* Ce1 Rb1 Se3 Sn1 (space group P2<sub>1</sub>/m): r²SCAN+rVV10 volume 34.4 Å³/atom
* ordered Sr<sub>0.5</sub>Ca<sub>0.5</sub>HfO<sub>3</sub> (space group Pmc2<sub>1</sub>): r²SCAN shifted to the HSE06 gap photon energy at which the direct absorption coefficient reaches 1 μm⁻¹ 6.13 eV, calculated absorption onset relative to the band gap 0.13 eV, photon energy at which the direct absorption coefficient reaches 10 μm⁻¹ 6.44 eV, direct contribution to the absorption coefficient at 589 nm 0.00 per μm, theoretical maximum power conversion efficiency of a 0.5 μm thick solar cell from direct absorption 0.0 %
* Ruddlesden–Popper NaLaTiO<sub>4</sub>: DFT-r2SCAN m<sub>e</sub>* in the ab plane 0.62 m_e
* Al1 Pt1 Rh6 (space group C2/m): DFT-r2SCAN CIELAB lightness 90, a* (CIELAB colour) 1, CIE 1976 b* coordinate 3, C* 3